First-principles data

We ran LAK on r2SCAN geometries on an H atom (neighbours Zn at 1.65 Å (which has 4 O), Zn at 1.67 Å (3 O); nearest O at 2.67 and 2.73 Å) at an O vacancy holding one H (charge -1; as H on metal; the missing O was bonded to 4 Zn; nearest metals Zn at 1.7 Å, Zn at 1.8 Å, Zn at 2.3 Å, Zn at 3.2 Å and Zn at 3.4 Å) in a-InZnO (In:Zn = 1:2) (remark: such values missed their lab check, which had only other elements; a learned potential made the glass; it may ionize in a larger cell; metals trap two of the electrons, and in HSE06 such forms are almost never as stable as charge +1; includes a lasting rearrangement of the glass) and found that its ²H C_Q is 0.086 MHz and its EFG tensor asymmetry is 0.08. We ran LAK on r2SCAN geometries on an H atom (neighbours In at 1.86 Å (which has 4 O), In at 2.04 Å (5 O); nearest O at 2.61 and 2.65 Å) at an O vacancy holding two H (charge +2; as one H on metal and a hydroxyl; the missing O was bonded to 3 In; nearest metals In at 2.0 Å, In at 2.1 Å, In at 2.3 Å, Zn at 3.4 Å and In at 3.6 Å) in a-InZnO (In:Zn = 5:1) (remark: such values missed their lab check, which had only other elements; a learned potential made the glass) and found that its ²H C_Q is 0.064 MHz and its EFG tensor asymmetry is 0.11. When an H atom (neighbours In at 1.79 Å (which has 4 O), Ga at 2.09 Å (4 O); nearest O at 2.38 and 2.52 Å) at interstitial H (charge -1; as H on metal; nearest metals In at 1.8 Å, Ga at 2.1 Å, In at 2.7 Å, In at 2.9 Å and In at 3.3 Å) in a-InGaO (In:Ga = 3:1) is calculated with r2SCAN (remark: such values missed their lab check, which had only other elements; a learned potential made the glass; usually not the lowest form at this charge), the ²H C_Q is 0.047 MHz and the EFG tensor asymmetry is 0.30. We ran r2SCAN on an H atom (of a hydroxyl; nearest O at 0.994 and 1.74 Å; its O has Zn at 2.00 Å (which has 4 O), Zn at 2.00 Å (4 O), Zn at 2.20 Å (3 O)) at interstitial H (charge -1; as a hydroxyl; nearest metals Zn at 2.3 Å, Zn at 2.3 Å, Zn at 2.4 Å, Zn at 2.6 Å and Zn at 2.9 Å) in a-GaZnO (Ga:Zn = 1:5) (remark: such values missed their lab check, which had only other elements; a learned potential made the glass; it may ionize in a larger cell; metals trap two of the electrons, and in HSE06 such forms are almost never as stable as charge +1; includes a lasting rearrangement of the glass) and found that its ²H C_Q is 0.206 MHz and its EFG tensor asymmetry is 0.02. We ran HSE06 on r2SCAN geometries on an H atom (neighbours In at 1.80 Å (which has 5 O), In at 2.36 Å (5 O); nearest O at 2.77 and 2.83 Å) at an O vacancy holding one H (charge +1; as H on metal; the missing O was bonded to 3 In; nearest metals In at 2.0 Å, In at 2.5 Å, In at 3.2 Å, In at 3.3 Å and Ga at 3.5 Å) in amorphous In-Ga-Zn oxide (In:Ga:Zn = 3:2:1) (remark: such values missed their lab check, which had only other elements; a learned potential made the glass) and found that its ²H C_Q is 0.044 MHz and its EFG tensor asymmetry is 0.26. When an H atom (neighbours In at 1.82 Å (which has 5 O), In at 1.87 Å (5 O); nearest O at 2.56 and 2.72 Å) at interstitial H (charge -1; as H on metal; nearest metals In at 1.8 Å, In at 1.9 Å, Zn at 2.6 Å, In at 3.2 Å and Zn at 3.5 Å) in a-InZnO (In:Zn = 2:1) is calculated with LAK on r2SCAN geometries (remark: such values missed their lab check, which had only other elements; a learned potential made the glass; usually not the lowest form at this charge), the ²H C_Q is 0.081 MHz and the EFG tensor asymmetry is 0.11. We ran HSE06 on r2SCAN geometries on an H atom (neighbours Ga at 1.58 Å (which has 3 O); nearest O at 2.58 and 2.62 Å) at an O vacancy holding one H (charge -1; as H on metal; the missing O was bonded to 1 Ga and 3 Zn; nearest metals Zn at 1.7 Å, Ga at 1.9 Å, Zn at 1.9 Å, Zn at 2.0 Å and Zn at 3.5 Å) in a-GaZnO (Ga:Zn = 1:2) (remark: such values missed their lab check, which had only other elements; a learned potential made the glass; it may ionize in a larger cell; metals trap two of the electrons, and in HSE06 such forms are almost never as stable as charge +1) and found that its ²H C_Q is 0.067 MHz and its EFG tensor asymmetry is 0.05. When an H atom (of a hydroxyl; nearest O at 1.001 and 1.69 Å; its O has Zn at 2.03 Å (which has 4 O), Zn at 2.04 Å (4 O), In at 2.42 Å (6 O)) at interstitial H (charge -1; as a hydroxyl; nearest metals Zn at 2.4 Å, Zn at 2.4 Å, In at 2.6 Å, Zn at 2.7 Å and In at 2.9 Å) in amorphous In-Zn oxide (In:Zn = 1:5) is calculated with LAK on r2SCAN geometries (remark: such values missed their lab check, which had only other elements; a learned potential made the glass; it may ionize in a larger cell; metals trap two of the electrons, and in HSE06 such forms are almost never as stable as charge +1), the ²H C_Q is 0.187 MHz and the EFG tensor asymmetry is 0.03.